the elementary step CCHCHCHC* + * → CHCHCHC* + C* on Ru(10-11) was studied in optB88-vdW//rev-vdW-DF2 (remark: not checked against measurements), where its ΔE$_{rxn}$ (species adsorbed separately) equals -0.32 eV.
the reaction Mo(Cp)* → Mo* + (Cp)* on Mo(110) precovered with 10.7 O per nm² (lateral cell area: 1.12 nm²) was studied in r2SCAN+rVV10//rev-vdW-DF2 (remark: the same calculation in rev-vdW-DF2 missed its lab check on clean surfaces' barriers; the layer has a lower arrangement that the search missed; the saddle has no imaginary mode on a rigid slab; the layer rearranges into a higher form than its reference, and a lower one may exist; DFT didn't follow the whole path; it binds differently on the clean surface), where its transition-state destabilization relative to the clean surface, both energies referenced to the gas (positive = less stable) equals 2.86 eV.
the gas-phase reaction NHBr2 → NHBr + Br was studied in a collision-limit estimate on ωB97M-V//PBE0-D3(BJ) (remark: not checked against measurements), where its log10 of an upper bound on the high-pressure rate constant in s⁻¹ at 200 °C equals -0.6, its log10 of an upper bound on the high-pressure rate constant in s⁻¹ at 300 °C equals 2.3 and its log10 of an upper bound on the high-pressure rate constant in s⁻¹ at 400 °C equals 4.4.
Within r2SCAN meta-GGA, the point defect Si$_{\mathrm{C}}$ in 4H-SiC (4H polytype, charge 0, C3v symmetry, local vibrational mode: the highest of 2, mainly a stretch of Si-Si, in a phonon gap) (remark: its lab check passed, but had no case like this) is found to have a Δω$_{harm}$ (²⁸Si→³⁰Si at defect Si) of -10.1 cm^-1 and an isotope shift of the harmonic wavenumber (³⁰Si in place of ²⁸Si at a Si 2.15 Å from the defect's Si) of -7.1 cm-1.
Within ωB97X-D3(BJ), the reactant complex of the gas-phase reaction Mo(MeCp)(CO)(NO) + HOSiH2OSiH2OH → MoH(OSiH2OSiH2OH)(MeCp)(CO)(NO) (singlet; second reactant: a molecular model of a pair of neighbouring silanols; surface modeled: silica) is found to have a H-O bond length (bond that breaks during the reaction) of 0.97 Å, a H-O MBO (bond broken on reaction) of 0.91, a separation of the molybdenum and hydrogen atoms between which the reaction forms a bond of 3.76 Å, a Mo–H Mayer BO (bond made in the reaction) of 0.00, a separation of the molybdenum and oxygen atoms between which the reaction forms a bond of 3.37 Å and a Mo–O Mayer BO (bond made in the reaction) of 0.00.
Interstitial Mo in α-Al2O3 (R-3c) was studied in DD-RSH-CAM (remark: a lower state may be missing; less sure for a partly filled d or f shell; the host's gap may be too wide; this method missed its lab check), where its double donor level (2+/1+) above E$_v$ equals 6.52 eV, its double donor level (2+/1+) below E$_c$ equals 3.46 eV, its donor level (1+/0) above E$_v$ equals 7.42 eV, its donor level (1+/0) below E$_c$ equals 2.56 eV, its transition level (0/2−) above E$_v$ equals 8.62 eV and its transition level (0/2−) below E$_c$ equals 1.36 eV.
The etch step *YF2 + HCl(g) → *YF2-Cl + H (on 1 O) (HCl splitting its H-Cl bond) on fluorinated (111) facet of bixbyite-phase Y$_2$O$_3$ with 3.1 bridge-bonded F per nm² (1.94 nm² slab model) was studied in r2SCAN+rVV10 (remark: not checked against measurements; no saddle was found; the barrier from the intact adsorbed state is unknown), where its activation energy barrier with the start of the path taken as zero equals 0.00 eV.
Br in place of one Al atom 4.0 Å below the Al-terminated Al3Ti(110) surface was studied in BEEF-vdW on rescaled rev-vdW-DF2 geometries (remark: the same calculation in rev-vdW-DF2 missed its lab check on pure metals), where its substitution energy of Br for Al (Br referenced to gas-phase HBr minus ½ H$_2$, Al to solid Al) equals 2.14 eV.